Calculated properties

formula  symmetry  system  theory  remark  result
Cl on O's site in amorphous In-Ga-Zn oxide (In:Ga:Zn = 1:1:4)  -  -  HSE06 hybrid DFT  a learned potential made the glass; not checked against measurements; some of its traps are shallow in r2SCAN, and may ionise in a larger cell  standard deviation over sites of the Fermi level at which charge states +1 and -1 have equal formation energy 0.26 eV
rutile GeO2  -  Al_Ge, charge 0, spin 1/2, about Cs symmetry, nucleus: Ge with 6 O at 1.83 to 1.98 Å, 1.98 Å from the atom with the most spin  PBEsol on HSE06 geometries  -  CQ(⁷³Ge) 17.0 MHz; atomic spin population (Voronoi partitioning) -0.005 electrons
gaseous Sn(tBu)  -  name: (tert-butyl)tin  ωB97X-D3(BJ)  -  distance from the tin centre to a ligand carbon atom 2.198 angstrom
Si0.5Ge0.5(100)-(2×1) slab with every dimer atom bonded to a single Cl  -  removal of one surface atom as SiCl(g), cell area 1.23 nm²  RPBE//r²SCAN+rVV10  not checked against measurements; an upper bound; one random arrangement of the alloy  ΔE_rem (minimum over sites found, any ligands supplied by the surface) 4.19 eV
amorphous In-Ga-Zn-O (In:Ga:Zn = 3:1:2)  -  O atom (neighbours In at 2.03 Å (which has 5 O), In at 2.05 Å (6 O), In at 2.08 Å (6 O)), quenched structure 3, no defects  r²SCAN ΔSCF  not checked against measurements; a learned potential made the glass  ΔEB(O 1s) with respect to the pristine-film O average -0.19 eV
beta-Si3N4  P63/m, hexagonal  Ir_Si, spin magnetic moments of 0 and 1 μB in charge states +1 and 0, respectively  HSE06 hybrid DFT  such energies were too low in their lab check  vertical optical emission energy, conduction band to defect, charge +1 before capture 3.39 eV; vertical optical ionization energy, electron to the conduction band, initial charge state 0 4.90 eV; photon energy of vertical emission on hole capture at charge 0, if radiative 0.87 eV; vertical valence-band-to-defect transition energy, initial charge +1 2.38 eV
α-quartz SiO2  P3221  vanadium (V, which isn't a vacancy) on Si's site  HSE06 hybrid DFT  this method missed its lab check  max. stable charge state q 1 e; lowest stable charge state q -1 e
AlN  -  As_N, charge +3, spin 1/2, about C1 symmetry, nucleus: Al with 4 N at 1.86 to 1.91 Å, 4.96 Å from the atom with the most spin  r²SCAN on HSE06 geometries  the isotropic part lacks core polarization  isotropic ²⁷Al HFCC 9.68 MHz; ²⁷Al anisotropic hyperfine constant b (A∥ = a + 2b) 2.15 MHz
regular Si-N bond near the interface of Si3N4 on Si(001)  -  0.5 Å into the Si from interface 1, total charge 0, reaction: Si-N + H2O → Si-OH + H-N  RPBE  one path at one site in one model; the start is hardly a minimum; not checked against measurements  forward reaction barrier 0.02 eV; energy difference between final and initial states, E_f − Ei -0.49 eV
ordered PbZr0.5Ti0.5O3  R3m, rhombohedral  W_Pb, site 3a, first coordination shell 9 × O, average site–O distance 2.77 Å  r²SCAN with HSE06 band edges  a charge may not be stable; such peaks were too low in GaN  PL peak position for radiative hole capture by the +3 charge state 1.29 eV
the gas-phase dissociative electron attachment e⁻ + InMe(CF3) → In(CF3)⁻ + CH3  -  -  B2GP-PLYP-D3(BJ)//ωB97X-D3(BJ)  not checked against measurements  thermochemical threshold Eth(0 K) 0.11 eV
dissociative ionization of gaseous AuF by electron impact to form Au⁺ + F + 2 e⁻  -  -  B2GP-PLYP-D3(BJ)//ωB97X-D3(BJ)  not checked against measurements  thermochemical threshold Eth(0 K) 12.14 eV